DFT results

crystal, symmetry, functional, formation energy [eV per atom]
CuTcO4, I-4, r2SCAN+rVV10, -1.24